Calculated properties

With MS0, we obtain for HgNaF3 (R3c, No. 161) (remark: doubtful: it includes the strain energy of another functional's geometry) a formation energy of -1.92 eV/atom.